First-principles data

1. B hopping along Si²⁺-N(for O)-Si²⁺ at a Si(001)/SiO2 interface, model A (across 14: Si-O-Si 142°) at +5.0% strain: PET-MAD (a learned potential) hop reaction energy (E_FS − E_IS) -0.0369 eV, migration barrier 1.76 eV
2. S–O co-doped Σ13(510) boundary of molybdenum (S in interstice 1, O substituted for Mo at the small-volume site): PET-MAD (a learned potential) GB segregation energy E_seg per defect -2.23 eV, excess volume per unit area 0.947 Å
3. model B of the Si(110)–SiO2 interface with one silicon atom moving along the O–Si⁴⁺–O unit around site 1 (Si–O–Si = 123° and 124°): PET-MAD (a learned potential) formation energy (reference: atom in c-Si) 4.05 eV, hop reaction energy (E_FS − E_IS) -0.0929 eV
4. insertion reaction of AlCl with the H3Si–OH σ bond: CCSD(T) at the basis limit complex binding energy 30.83 kJ mol⁻¹, E(TS) − E(separated reactants) for insertion 42.94 kJ mol⁻¹, Δ_rE -121.95 kJ mol⁻¹
5. Sb for Si in plane 2 (site 3, with 2 Ti and 3 Si as neighbours) at a contact of amorphous Ti0.50Si0.50 on Si, sample 9: r2SCAN (VASP, relaxed, spin orbit: False) energy of segregation from the bulk -0.336 eV, electron SBH shift -0.00265 eV, dopant-induced volume change ΔV 11.7 Å3
6. O-decorated (10-15) grain boundary of Ru (interstitial site no. 1): LDA (Quantum ESPRESSO, on a learned potential's structure) GB segregation energy E_seg per defect -2.28 eV, grain-boundary energy γ_GB 0.986 J/m^2
7. P hopping along Ge(for Si³⁺)-O-Si⁴⁺ at a Si(110)/SiO2 interface, model A (across 19: Si-O-Si 143°) at +6.8% strain: PET-MAD (a learned potential) hop reaction energy (E_FS − E_IS) 0.906 eV, migration barrier 1.65 eV
8. (0001) twist boundary (Σ7 CSL) of Ru decorated with S in interstitial void 2: LDA (SIESTA, on a learned potential's structure, single-ζ) GB resistance-area product (RA) 0.6518 fΩ m²
9. substitutional S on Si site 2, coordinated by 5 Ti and 1 Si, on the film side of the interface between Si and amorphous Ti0.50Si0.50 (wide sample 8): HSE06+SOC energy of segregation from the bulk -3.26 eV, electron SBH shift 0.0144 eV
10. O adsorbed on monolayer Pd on Ru(0001) after exposure to 3 L of O2 at 350 K: kinetic Monte Carlo on PET-MAD (a learned potential) oxygen coverage 0.47 ML
11. P_Si point defect in layer 2 of Si0.5Ge0.5/a-Ti0.62(Si,Ge)0.38 interface sample 2 (site 3, coordination environment: 1 Ti, 2 Ge, 2 Si): a tunnelling model on HSE06+SOC log base 10 of the area-specific contact resistance in Ω cm² -8.96
12. Σ3(112) boundary in tungsten, modeled in a 2-fold cell, with interstitial P in void 1, interstitial O in void 3 and S substituting for W at the roomy site: PET-MAD (a learned potential) GB segregation energy E_seg per defect -1.97 eV, excess volume per unit area 1.56 Å
13. Σ9(221) copper bicrystal whose boundary holds sulfur at the small-volume substitutional site and carbon at both the large-volume substitutional site and interstitial positions 1 and 3: r2SCAN (CP2K, on a learned potential's structure, mesh ang: 28, transmission mesh ang: 130) GB resistance-area product (RA) 2.095 fΩ m²
14. In-for-Si substitution at plane 3, site 1 (4-fold coordinated by Si) in a-Ti0.33Si0.67-on-Si contact sample 3: r2SCAN (VASP, relaxed) energy of segregation from the bulk -0.205 eV, electron SBH shift 0.459 eV, dopant-induced volume change ΔV 5.36 Å3
15. a (11-21) grain boundary in Ru with C in hole 1: LDA (CP2K, unrelaxed, minimal basis) GB resistance-area product (RA) 0.3858 fΩ m²
16. B in a void of the film (site 1, with 3 Ti and 5 Ge as neighbours) at a contact of amorphous Ti0.50Ge0.50 on Ge, sample 2: r2SCAN (VASP, relaxed) energy of segregation from the bulk 0.303 eV, electron SBH shift 0.0853 eV, dopant-induced volume change ΔV 6.41 Å3